Calculated properties

AgGdMg2 in I4/mmm, tetragonal (pressure: 1.5 GPa) was studied in PBEsol+U+SOC, where its density of electronic states g(E) within roughly 0.4 eV on either side of the Fermi level equals 0.453 states/eV per atom, its maximum site-projected spin moment equals 7.015 Bohr magnetons and its maximum absolute m_orb over all atomic sites equals 0.012 Bohr magnetons.

VTi3Se8 in P-3m1, trigonal was studied in BEEF-vdW, where its density of electronic states g(E) within roughly 0.4 eV on either side of the Fermi level equals 0.478 states/eV per atom, its spin polarization P close to the Fermi level equals 27.01 % and its maximum site-projected spin moment equals 1.196 Bohr magnetons.

Within DFT (PBEsol), Al4NiCo5Ti2 in I4/mmm, tetragonal (uniaxially strained by +1% along [001]) is found to have a density of electronic states g(E) within roughly 0.4 eV on either side of the Fermi level of 0.695 states/eV per atom, an elastic strain energy of 0.766 meV per atom and a uniaxial normal stress (compression negative) of 1.343 GPa.

Within DFT (PBEsol), In3Rh2Ru in P4/mmm, tetragonal (remark: doubtful: the average over energy may be far from the value at the Fermi level itself, and can even change the other way) is found to have a density of electronic states g(E) within roughly 0.4 eV on either side of the Fermi level of 0.457 states/eV per atom.